r²SCAN+rVV10 gives Tl2HgHfS4 [I-42m] a volume per atom of 25 Å3/atom.
r²SCAN+U gives ScCrF6 [Imma] a computed band gap E_g of 3.8 eV.
r²SCAN+U+rVV10 predicts that RbV2Br7 [I41/amd] has a mass density of 4.39 g/cc.
DFT (r2SCAN) gives Ca3Ta2O8 [P1] a volume per atom of 13 Å3/atom.
HSEsol gives Ba3Cu2Ge7S18 [P1] a volume per atom of 23 Å3/atom.
DFT (r2SCAN) gives CePt4Al4 [I4/m] (remark: the magnetic order is undecided) a maximum on-site magnetic moment of 1.06 μB, a saturation magnetisation μ_0M_s of 0.00 T, an absolute value of the spin polarization at E_F of 0.0 % and a ferromagnetic stabilization energy relative to the lowest competing magnetic order of -1 meV per magnetic atom.
hybrid DFT (HSE06) gives LuSb3O8 [C2] a computed band gap E_g of 4.0 eV.
DFT (r2SCAN) gives Ca2PbSnO6 [R3] (spin-unpolarized) a rigidity modulus of 55 GPa and a Young's modulus E of 144 GPa.